Task: estimate the LAK result for TiWVN3 in #44.
Answer: density of electronic states g(E) within roughly 0.2 eV on either side of the Fermi level 0.574 states/eV per atom

Task: estimate the DFT-PBE result for Ta2Mo3Co3 in #38 (under 7.5 GPa).
Answer: density of electronic states g(E) within roughly 0.2 eV on either side of the Fermi level 1.223 states/eV per atom

Q: What does LDA+SOC give for ordered Sn0.5Ge0.5 in #25 (-3% strain along [010], no Poisson relaxation) (remark: doubtful)?
A: The density of electronic states g(E) within roughly 0.2 eV on either side of the Fermi level is 0.102 states/eV per atom.

Q: What does DFT-r2SCAN give for TiMo3N2 in #44?
A: The density of electronic states g(E) within roughly 0.2 eV on either side of the Fermi level is 0.339 states/eV per atom.